Computed values

Q: What does a symmetry test for piezoelectricity give for SrMg2Ga2N4 (space group P4/m)?
A: The (e31,f²/ε)_max is 0.0 GPa, the hydrostatic charge constant (d_h) is 0.0 pC/N, the maximum shear piezoelectric coefficient is 0.0 pC/N and the max. thickness-shear k² is 0.0 %.

Task: estimate the a symmetry test for piezoelectricity result for LuVO3 perovskite.
Answer: (e31,f²/ε)_max 0.0 GPa, hydrostatic charge constant (d_h) 0.0 pC/N, maximum shear piezoelectric coefficient 0.0 pC/N and max. thickness-shear k² 0.0 %

Task: estimate the a symmetry test for piezoelectricity result for YMoO3 (space group Pnma, orthorhombic).
Answer: (e31,f²/ε)_max 0.0 GPa, hydrostatic charge constant (d_h) 0.0 pC/N, maximum shear piezoelectric coefficient 0.0 pC/N and max. thickness-shear k² 0.0 %